DFT results

Within HSE, interstitial hydrogen in low-density amorphous InGaZnO4 (5.53 g/cm³) (realization no. 3 of the 168-atom cell, electron chemical potential at the CBM, atomic reference ½H2) (remark: a learned potential made the glass; not checked against measurements) is found to have a formation energy of the most favorable site in the +1 charge state of -0.93 eV and a defect formation energy at the lowest-energy site (q = -1, only the hydride counted for q = -1) of 0.55 eV.